First-principles data

| compound | symmetry | method | mean nearest-neighbour (NN) distance of bismuth for a coordination number of 14 [angstrom] | mean nearest-neighbour (NN) distance of antimony for a coordination number of 14 [angstrom] |
|---|---|---|---|---|
| V3Al3BiSb2 | C2, monoclinic | DFT (PBE) | 3.060 | 3.046 |